DFT results

Within transition-state theory on rev-vdW-DF2//r2SCAN+rVV10, HfI4 adsorbed on a-SiO2 with a surface OH coverage of 4.1 per nm² (1.45 nm² cell) (remark: not checked against measurements; one patch of a glass that a learned potential made; the reference surface relaxed to a lower form; the slab has a lower form) is found to have a kB T² d ln k_des/dT for molecular desorption at 250 °C of 1.01 eV, a log10 of the molecular desorption rate constant in s⁻¹ at 150 °C of 6.5, a log10 of the molecular desorption rate constant in s⁻¹ at 250 °C of 8.8, a log10 of the molecular desorption rate constant in s⁻¹ at 350 °C of 10.4 and a log10 of the molecular desorption rate constant in s⁻¹ at 450 °C of 11.5.